Computed values

With r2SCAN, we obtain for an N-Si2Ga dangling bond near the polar Al0.25Ga0.75N/Si3N4 interfaces (1.4 Å into the amorphous Si3N4 from interface 1, the metal face, (0001), of Al0.25Ga0.75N against Si3N4, total charge 0, reaction: N-H + H′2 → N-H′ + HH′) (remark: one path at one site in one model; not checked against measurements) an energy of the initial state relative to the neutral passivated site alone and H2 in the gas of 0.46 eV and an energy of the final state relative to the neutral passivated site alone and H2 in the gas of 0.46 eV.